Computed values

product adduct in the gas-phase ligand-exchange reaction of WH$_{3}$F$_{3}$ with SiH$_{4}$ to give WH$_{4}$F$_{2}$ and SiH$_{3}$F, total electron spin 0 | ωB97X-D3(BJ) | W-F distance (bond that the reaction breaks): 2.34 Å | W-F Mayer bond order (bond that the reaction breaks): 0.15 | Si-H distance (bond that the reaction breaks): 2.69 Å | Si-H Mayer bond order (bond that the reaction breaks): 0.05 | W-H distance (bond that the reaction forms): 1.79 Å | W-H Mayer bond order (bond that the reaction forms): 0.80
WF$_{6}$ + GeH$_{2}$ → W(GeH$_{2}$F)F$_{5}$ (insertion, gas phase) | ωB97X-D3(BJ) | W-F distance (broken bond, in the product): 3.58 Å | W-F Mayer bond order (broken bond, in the product): 0.03 | W-Ge distance (new bond in the product): 2.60 Å | W-Ge Mayer bond order (new bond in the product): 0.90 | Ge-F distance (new bond in the product): 1.74 Å | Ge-F Mayer bond order (new bond in the product): 0.93